Computed values

PET-OMat-S+D3(BJ) (machine-learned potential) run on trigonal Al2PAs in P3m1, +2.4% shear deformation between [0001] and [1-100] finished: total energy per atom referenced to zero strain = 1.363 meV/atom, tangential stress = 0.856 GPa
r2SCAN+rVV10 run on trigonal Se in P3221, -0.5% (0001) biaxial strain finished: total energy per atom referenced to zero strain = 0.176 meV/atom, average in-plane normal stress (+ tensile, − compressive) = -0.108 GPa
GFN1-xTB (tight binding) run on wurtzite InN in P63mc, -1.2% (11-20) biaxial strain finished: total energy per atom referenced to zero strain = 2.018 meV/atom, average in-plane normal stress (+ tensile, − compressive) = -1.571 GPa
rev-vdW-DF2 run on trigonal Hf3S4Se2 in P-3m1, +2% (0001) biaxial strain finished: total energy per atom referenced to zero strain = 8.855 meV/atom, average in-plane normal stress (+ tensile, − compressive) = 2.994 GPa
SevenNet-0 (machine-learned potential) run on tetragonal SnZnCu2Se4 in I-42m, -1.6% (001) biaxial strain finished: total energy per atom referenced to zero strain = 1.992 meV/atom, average in-plane normal stress (+ tensile, − compressive) = -0.850 GPa
SevenNet-0 (machine-learned potential) run on cubic Ti4FeMnO8 in F-43m, +2% biaxial (001) strain at constant perpendicular cell length finished: total energy per atom referenced to zero strain = 9.387 meV/atom, average in-plane normal stress (+ tensile, − compressive) = 6.361 GPa
MACE-MPA-0+D3(BJ) (machine-learned potential) run on Ge5SiN8 in I-4, -3% biaxial strain in the (001) plane finished: total energy per atom referenced to zero strain = 15.16 meV/atom, average in-plane normal stress (+ tensile, − compressive) = -6.939 GPa
GGA-PBEsol run on 4H-Si, +3% (11-20) biaxial strain finished: total energy per atom referenced to zero strain = 22.64 meV/atom, average in-plane normal stress (+ tensile, − compressive) = 5.824 GPa
PBE+D3(BJ) run on trigonal GaIn3Te4 in P3m1, -1% (0001) biaxial strain finished: total energy per atom referenced to zero strain = 1.613 meV/atom, average in-plane normal stress (+ tensile, − compressive) = -0.671 GPa
PET-OMat-S (machine-learned potential) run on IrPt3 in P4/mmm, +1.2% shear strain between [100] and [001] finished: total energy per atom referenced to zero strain = 0.694 meV/atom, tangential stress = 1.209 GPa
CHGNet 0.3.0 (machine-learned potential) run on orthorhombic CoRuV2Si2 in Pmn21, +1.2% shear deformation between [010] and [001] finished: total energy per atom referenced to zero strain = 0.168 meV/atom, tangential stress = 0.344 GPa
SevenNet-l3i5 (machine-learned potential) run on HfRh3 in Pm-3m, -2.4% biaxial strain in the (001) plane finished: total energy per atom referenced to zero strain = 13.97 meV/atom, average in-plane normal stress (+ tensile, − compressive) = -6.345 GPa